First-principles data

RbBiF6 (No. 148) by HSE06 hybrid DFT -> calculated widest DOS gap near the Fermi level EF 5.570 eV, calculated HOMO-LUMO energy gap ΔEHL 5.570 eV
Mg2LaZnP3 (No. 194), Sb_P center (3-fold site), 1 out of 18 by MACE-MPA-0 (machine-learned potential) -> substitution energy E_sub 0.89 eV
YAu, (100) film, with a thickness of about 11 Å by HSE06 hybrid DFT -> calculated Eg 0.00 eV
Cs4Cu3AgO4 (No. 42) by DFT-LDA -> calculated Eg 1.10 eV
CoNi2(001) (No. 71), 3.7 Å slab by DFT (PBEsol) -> DOS near EF (about ±0.2 eV) 1.336 states/eV per atom, DOS spin polarization near EF -76.79 %, highest spin magnetic moment among all atomic sites 1.731 μ_B
Rb5CoTeO2 (No. 123) by DFT-LDA -> highest spin magnetic moment among all atomic sites 1.683 μ_B
Gd3Cu3Sb4 (No. 220), neutral Sb_Cu center, 40 atoms per supercell, pure elements as reference by MACE-MPA-0 (machine-learned potential) -> formation enthalpy 1.75 eV
Cs2ZrCl6 (Fm-3m), (110) surface, 14.6 Å film by DFT-LDA -> ionization energy 7.21 eV
Ti6MoCu (No. 139), neutral v_Cu center, 32 atoms per supercell, pure elements as reference by HSE06 hybrid DFT (remark: doubtful: it includes the strain energy of another functional's geometry) -> formation enthalpy 1.72 eV
Mg3HgSe3Te (No. 6) by HSE06 hybrid DFT -> unit-cell parameter a 7.040 Å, lattice parameter b 4.349 Å, c lattice constant 7.488 Å, ρ 4.621 g/cm^3, avg. NN distance rNN 2.623 Å, mean interatomic distance between mercury and its 4 nearest neighbouring atoms 2.726 Å
GeSSe (No. 25), sheet, 3-layer stack by optB88-vdW -> cleaving energy 0.38 J/m²
MnFe2Ni3(100) (No. 12), 14.9 Å slab by r2SCAN meta-GGA -> avg. NN distance rNN 2.428 Å, separation of the film's two opposite outermost atomic planes 13.79 Å, separation of the closest pair of atoms 2.296 Å